formula	space group	case	functional	remark	substitution energy [eV]
1T-niobium disulphide	P-3m1	Au-for-Nb substitution, sublattice concentration 1/9	HSE06+D3(BJ)	-	4.99
Sc2GeS	R-3m	N-for-S substitution, sublattice concentration 1/7	r²SCAN	-	1.94
Cr3Mn3Te8	R-3m	Se-for-Te substitution (next to 3 Cr and 1 Mn), sublattice concentration 1/16	PBEsol	-	-0.49
Zr3Pt2PdZn3	P31m	Hg-for-Zn substitution, sublattice concentration 1/9	rev-vdW-DF2	doubtful: it includes the strain energy of another functional's geometry	0.50
Y2HfO5	C2/c	Ta-for-Hf substitution, sublattice concentration 1/4	MACE-MPA-0+D3(BJ) (machine-learned potential)	-	2.18
ThCuAsO	P4/nmm	Y-for-Th substitution, sublattice concentration 1/8	SevenNet-0 (machine-learned potential)	-	0.50
hafnium orthosilicate (HfSiO4)	I41/amd	Ru-for-Hf substitution, sublattice concentration 1/8	r2SCAN+rVV10	-	11.03
γ-titanium aluminide	-	Mo-for-Al substitution, sublattice concentration 1/16	r²SCAN	-	0.80
MgZn4Te5	I-4m2	Al-for-Zn substitution (site 1 of 2), sublattice concentration 1/12	SevenNet-0 (machine-learned potential)	-	0.05
Nb2MoCu	P4/mmm	W-for-Mo substitution, sublattice concentration 1/8	BEEF-vdW	doubtful: it includes the strain energy of another functional's geometry	0.23
VSnS2Se2	Cm	N-for-Se substitution (next to 1 Sn and 2 V), sublattice concentration 1/12	r²SCAN	doubtful: it includes the strain energy of another functional's geometry	0.79
Sr6TaO8	Fm-3m	Ca-for-Sr substitution, sublattice concentration 1/12	PBEsol	-	-0.18
Lu2Te3	R-3	Sc substituting for Lu (site 2 of 3), 1 in 12	r²SCAN	-	0.31
MgZnSn	Cmc21	Ga substituting for Zn, 1 in 8	LDA	doubtful: it includes the strain energy of another functional's geometry	0.14
Ir5Al	Cmmm	Pt-for-Ir substitution (site 1 of 3), sublattice concentration 1/30	LDA	doubtful: it includes the strain energy of another functional's geometry	-0.29
γ-InSe	R3m	Re substituting for In (site 2 of 2), 1 in 14	r²SCAN	doubtful: it includes the strain energy of another functional's geometry	4.08
Mo2GaC MAX phase	-	vanadium-for-Mo substitution, sublattice concentration 1/16	PBEsol	-	-0.85
WMo3Se6Te2	Cm	P-for-Se substitution (site 6 of 6), sublattice concentration 1/12	r2SCAN+SOC	doubtful: it includes the strain energy of another functional's geometry	1.17
PdNi3GeSi3	R3	Zn-for-Pd substitution, sublattice concentration 1/4	HSE06	doubtful: it includes the strain energy of another functional's geometry	2.51
MgGa2SnN4	I-42m	vanadium-for-Sn substitution, sublattice concentration 1/4	PBEsol	-	-1.56
CoGaSn	F-43m	Zn-for-Ga substitution, sublattice concentration 1/8	PBEsol	-	0.38
ScSbO4	I41md	Ge substituting for Sb, 1 in 4	PBEsol	-	1.29
trinickel silicide (Ni3Si)	Pm-3m	Rh-for-Ni substitution, sublattice concentration 1/24	HSE06	-	-0.01
β-PbO2	P42/mnm	Cl substituting for O, 1 in 16	LAK	doubtful: it includes the strain energy of another functional's geometry	0.62